Simulation summary

W4S5Se3 [Pm, monoclinic] was studied in SCAN, where its harmonic mean of the directional hole effective masses equals 0.746 mₑ.

Within DFT-PBE, Sn2GeSiO8 [C2, monoclinic] (remark: doubtful) is found to have a harmonic mean of the directional hole effective masses of 4.653 mₑ.

A freestanding sheet of WMoSe4 (+2.25% uniaxial strain along the shortest lattice vector, other dimensions fixed) was studied in DFT-PBEsol, where its harmonic mean of the directional hole effective masses equals 0.512 mₑ, its strain energy Es equals 5.545 meV/atom and its uniaxial stress as force per unit width (positive for tension) equals 2.512 N/m.

Within WC, zinc germanium nitride [R-3m, rhombohedral] is found to have a harmonic mean of the directional hole effective masses of 0.635 mₑ.

Within r²SCAN+rVV10, Sc3InAl2N6 [C2] is found to have a harmonic mean of the directional hole effective masses of 0.518 mₑ.

AlInGa4P4As2 [Cm] (+2% biaxial strain in the (100) plane, other dimensions held) was studied in DFT (r2SCAN), where its harmonic mean of the directional hole effective masses equals 0.213 mₑ.

Mg4TiSiO8 [P3m1] was studied in DFT-PBEsol, where its harmonic mean of the directional hole effective masses equals 2.875 mₑ.

Ca3AsCl3 [Pm-3m, cubic] was studied in DFT (r2SCAN), where its harmonic mean of the directional hole effective masses equals 0.445 mₑ.

GaAl2N3 [C222, orthorhombic] (at 2.5 GPa) was studied in DFT-PBEsol, where its harmonic mean of the directional hole effective masses equals 0.618 mₑ.

Within DFT (r2SCAN), Li6SbBi [R-3m, rhombohedral] ((0001) plane strained biaxially by +1%) is found to have a harmonic mean of the directional hole effective masses of 0.252 mₑ, a strain energy Es of 0.771 meV/atom and an avg. in-plane stress (+ = tension) of 0.955 GPa.

Mg4TeO7 [F-43m, cubic] (under biaxial strain of -3.6% in the (001) plane, other dimensions fixed) was studied in DFT-PBEsol (remark: doubtful), where its harmonic mean of the directional hole effective masses equals 1.912 mₑ.

Within DFT-PBE, lanthanum lutetium oxide [P3m1, trigonal] (remark: doubtful) is found to have a harmonic mean of the directional hole effective masses of 1.177 mₑ.

Within optB88-vdW, LiCuIn2Te4 [I-4, tetragonal] is found to have a harmonic mean of the directional hole effective masses of 0.206 mₑ.

Within PBE+D3(BJ), AgH4InO4 [P2/m, monoclinic] (remark: doubtful) is found to have a harmonic mean of the directional hole effective masses of 2.783 mₑ.

A freestanding sheet of HfZrTiS6 was studied in DFT (r2SCAN), where its harmonic mean of the directional hole effective masses equals 0.244 mₑ.

Na6O2BrI [P4/mmm, tetragonal] (under biaxial strain of +1% in the (100) plane, other dimensions fixed) was studied in PBE+D4, where its harmonic mean of the directional hole effective masses equals 1.389 mₑ.

Ge4SSe2Te [Cm, monoclinic] was studied in rVV10, where its harmonic mean of the directional hole effective masses equals 0.596 mₑ and its relative energy taking the Pm atomic ordering with 44% unlike-species pairs as zero equals 0.577 meV/atom.

Within DFT (r2SCAN), AgLiTaNbO6 [R3, rhombohedral] (remark: doubtful) is found to have a harmonic mean of the directional hole effective masses of 1.877 mₑ.

Within DFT-PBE, MgZnO2 [P3m1, trigonal] ((10-10) plane strained biaxially by +2%) (remark: doubtful) is found to have a harmonic mean of the directional hole effective masses of 0.759 mₑ.

Within r²SCAN+D3(BJ), Na3V6N11 [P4bm, tetragonal] (-1% strain applied along the [100] axis) is found to have a harmonic mean of the directional hole effective masses of 1.615 mₑ, a strain energy Es of 0.295 meV/atom and an applied uniaxial stress (σ > 0 for tension) of -0.698 GPa.

Within DFT-PBEsol, boron suboxide [R-3m, rhombohedral] (+1.6% strain applied along the [1-100] axis) (remark: doubtful) is found to have a harmonic mean of the directional hole effective masses of 0.533 mₑ.

Within rev-vdW-DF2, ZnSn2GeO4 [Cm, monoclinic] is found to have a harmonic mean of the directional hole effective masses of 2.456 mₑ.

Within LAK, Mg2SnSiO6 [R3] (remark: doubtful) is found to have a harmonic mean of the directional hole effective masses of 2.109 mₑ.

Within DFT-PBEsol, LaLuTaNbO8 [P2, monoclinic] is found to have a harmonic mean of the directional hole effective masses of 1.906 mₑ.

Within SCAN, Rb2SnF6 [P-3m1] (remark: doubtful) is found to have a harmonic mean of the directional hole effective masses of 7.931 mₑ.

Sc2InGaS6 [Cm, monoclinic] ((001) plane strained biaxially by +2%) was studied in DFT (LDA), where its harmonic mean of the directional hole effective masses equals 0.709 mₑ.

Within DFT-PBEsol, BaMgTe2O7 [Ama2] (+3% uniaxial strain along [100]) (remark: doubtful) is found to have a harmonic mean of the directional hole effective masses of 2.039 mₑ.

Within DFT (LDA), AlGa3N4 [P-43m, cubic] (in the Sc3AlN4 lattice) is found to have a harmonic mean of the directional hole effective masses of 0.311 mₑ.

Within PBE+D2, Ti2N2ClBr [Pmm2, orthorhombic] (remark: doubtful) is found to have a harmonic mean of the directional hole effective masses of 0.306 mₑ.

novgorodovaite (CaCH2O3Cl) ((001) plane strained biaxially by -1.5%) was studied in DFT (r2SCAN) (remark: doubtful), where its harmonic mean of the directional hole effective masses equals 2.665 mₑ.

A sheet of Pb3Ge5S3Se5 (on the lattice of Sn3Ge5S3Se5) was studied in r²SCAN+rVV10, where its harmonic mean of the directional hole effective masses equals 0.295 mₑ.

Within PBE+D3(BJ), WSSe [P3m1] (+2.4% biaxial strain in the (0001) plane) is found to have a harmonic mean of the directional hole effective masses of 0.698 mₑ, a strain energy Es of 16.51 meV/atom and an avg. in-plane stress (+ = tension) of 5.882 GPa.